Computed values

According to PBEsol, the band of the antisymmetric deformation of CH3 bonded to two Rh (the higher in wavenumber of 2 such; one mode per cell) at the reacting site after the step OMe* → O* + CH3* (earlier: OMe is adsorbed alone) on bare Rh(111) (1.0 nm² cell) (remark: such values missed their lab check in r2SCAN+rVV10; the product may have lower forms) has a harm. freq. of 1385 cm-1.

At the PBEsol ΔSCF on r2SCAN geometries level, Re incorporated on the Al sublattice in corundum (aluminium oxide) (charge -2, atom: Al with 6 O at 1.90 to 1.97 Å, 2.5 Å from the defect) (remark: such values missed their lab check, which had only other elements) shows an Al 2p binding energy shift with respect to the pristine bulk of -1.22 eV.

At the r2SCAN level, N on P's site next to a vacancy of In in zinc-blende InP [F-43m] (charge -3, C3v symmetry, local vibrational mode: the 2nd highest of 2, in a phonon gap) (remark: its lab check passed, but had no case like this; less sure, as it changed much with one k-point) shows an isotopic shift in harmonic frequency on replacing the defect's ¹⁴N with ¹⁵N of -3.8 cm-1.

At the r2SCAN level, an O atom (bonded to 2 In and 1 Zn; 2.81 Å from the defect) at an O vacancy with one H 3.5 Å away (charge -1; as H on metal; the missing O was bonded to 1 Ga and 3 Zn; the metals nearest to the vacant site are Zn at 1.5 Å, Ga at 1.7 Å, Zn at 2.0 Å, In at 3.3 Å and Ga at 3.5 Å) in amorphous indium gallium zinc oxide with an atomic ratio of In:Ga:Zn = 3:2:1 (remark: not checked against measurements; a learned potential made the glass; metals trap two of the electrons, and in HSE06 such forms are almost never as stable as charge +1; without the cell's charged background, about 0.2 eV higher per unit of positive charge; with the core hole its sign may differ) shows an O 1s binding energy shift in the initial-state approximation, relative to the O mean in the pristine film of -0.54 eV and an initial-state O 1s core-level binding energy shift relative to the same atom in the defect-free structure of 0.27 eV.